First-principles data

crystal  system  theory  remark  barrier height referenced to the adsorbed state [eV]  apparent barrier referenced to separated reactants [eV]  Eb,rev referenced to the adsorbed products [eV]  Ea,overall incl. desorption (largest energy increase from any state to a later one) [eV]
silanol-terminated SiO2(101) in the α-cristobalite structure, αOH = 4.9 OH/nm² (single silanols only)  reaction O-H* + Ni(iPr-amd)2 → O-Ni(iPr-amd)* + HiPr-amd (first ligand exchange; iPr-amd = N,N'-diisopropylacetamidinato), 1.63 nm² supercell  RPBE//r²SCAN+rVV10  r2SCAN+rVV10 missed its lab check on barriers; a spin crossing wasn't calculated; the path was followed in a higher electronic state; the saddle covers only part of the step  0.70  0.92  0.19  0.92